Computed values

We ran r2SCAN+rVV10 on a surface Ru atom (bonded to 9 Ru, and to N of the adsorbate; level with the adsorbate-free surface's top heavy atom) beside the adsorbed product of the step aniline → NHPh* + H* (aniline dissociates at a bond to H) on bare Ru(0001) (coverage 0.99 per nm²) (remark: the product may have lower forms) and found that its shortest Ru–Ru bond length is 2.59 angstrom, its d_max(Ru–Ru) is 2.75 angstrom and its Ru(surface)-N(adsorbate) bond distance is 2.12 angstrom.